DFT results

Task: estimate the rev-vdW-DF2 result for selenium (Se) [C2/m, monoclinic] (P = 6 GPa) (remark: doubtful).
Answer: DOS near E_F (about ±0.2 eV) 0.577 states/eV per atom

Q: What does WC give for TiCrAs₂ [Pmc2₁, orthorhombic]?
A: The DOS near E_F (about ±0.2 eV) is 0.701 states/eV per atom, the electron spin polarization in an energy window around E_F is -3.39 % and the max. atomic spin moment m_s is 2.292 Bohr magnetons.

Task: estimate the DFT-LDA result for B2 NiTi [Pm3̄m, cubic] (P = 4 GPa).
Answer: DOS near E_F (about ±0.2 eV) 1.377 states/eV per atom and Fermi-surface average of v_F 3.456 10⁵ m/s

Q: What does DFT-LDA give for L12 PdCu₃ (uniaxial strain ε = +1.5% along [110]) (remark: doubtful: the k-mesh, or the interpolation on it, may be too coarse)?
A: The DOS near E_F (about ±0.2 eV) is 0.386 states/eV per atom and the Fermi-surface average of v_F is 6.789 10⁵ m/s.

Q: What does SCAN give for KReBr₆ [R3̄, rhombohedral]?
A: The DOS near E_F (about ±0.2 eV) is 0.331 states/eV per atom, the electron spin polarization in an energy window around E_F is 99.96 % and the max. atomic spin moment m_s is 1.698 Bohr magnetons.

Q: What does SOGGA11 give for Ti₄CoAl₃ [Cm, monoclinic] (under biaxial strain of -1% in the (001) plane)?
A: The DOS near E_F (about ±0.2 eV) is 1.000 states/eV per atom.

Q: What does r2SCAN meta-GGA give for TiMnPdCd [Pmmm, orthorhombic] (under biaxial strain of +1.5% in the (010) plane) (remark: doubtful)?
A: The DOS near E_F (about ±0.2 eV) is 0.683 states/eV per atom, the Fermi-surface average of v_F is 3.659 10⁵ m/s, the electron spin polarization in an energy window around E_F is -26.10 % and the max. atomic spin moment m_s is 3.263 Bohr magnetons.

Q: What does vdW-DF3-opt2 give for Ni₃Cu₃Ga₂ [Pmmm, orthorhombic]?
A: The DOS near E_F (about ±0.2 eV) is 0.357 states/eV per atom.

Task: estimate the vdW-DF3-opt2 result for La₂NiCuSi₄ [Amm2, orthorhombic] (under biaxial strain of +2.4% in the (001) plane).
Answer: DOS near E_F (about ±0.2 eV) 0.316 states/eV per atom

Q: What does DFT (PBEsol) give for Mg₄CuGa [I422, tetragonal] (P = 2 GPa)?
A: The DOS near E_F (about ±0.2 eV) is 0.373 states/eV per atom.

Q: What does TASK give for VPt₃ [P6₃/mmc, hexagonal] (magnetic moments reversed on every other (0001) plane)?
A: The DOS near E_F (about ±0.2 eV) is 1.117 states/eV per atom and the max. atomic spin moment m_s is 1.882 Bohr magnetons.
Experiment gives VPt3 (phase not stated) an ordered moment of 1 μB (for V, 1.7 K, atomically ordered).

Task: estimate the HSEsol+SOC result for TiNiSi4 [F222].
Answer: DOS near E_F (about ±0.2 eV) 0.370 states/eV per atom

Task: estimate the SCAN result for Nb₈Os [I4/mmm, tetragonal].
Answer: DOS near E_F (about ±0.2 eV) 0.979 states/eV per atom

Q: What does OFR2 give for Ti₄RuAl₅ [P4/mmm, tetragonal]?
A: The DOS near E_F (about ±0.2 eV) is 0.810 states/eV per atom.

Task: estimate the WC result for Mn2Co4GeSb [P4/mmm].
Answer: DOS near E_F (about ±0.2 eV) 0.331 states/eV per atom, electron spin polarization in an energy window around E_F 54.47 % and max. atomic spin moment m_s 3.237 Bohr magnetons

Q: What does r2SCAN meta-GGA give for TiRuRhTl [F-43m]?
A: The DOS near E_F (about ±0.2 eV) is 0.178 states/eV per atom, the Fermi-surface average of v_F is 3.405 10⁵ m/s, the VRH shear modulus G is 76.40 GPa, the Young's modulus (Voigt–Reuss–Hill average) is 203.3 GPa, the stiffness matrix element C11 is 286.7 GPa and the stiffness matrix element C12 is 157.0 GPa.